Co<sub>3</sub>Ni<sub>2</sub>Cu [No. 12] / vdW-DF-cx / density of states within about 0.2 eV of the Fermi energy: 1.028 states/eV per atom / spin polarisation near the Fermi level: -67.64 % / largest local spin magnetic moment μ<sub>spin</sub>: 1.583 μ_B
ScRuZn<sub>5</sub> [No. 123], (001) biaxial strain, ε = -1.2% / LDA / density of states within about 0.2 eV of the Fermi energy: 0.611 states/eV per atom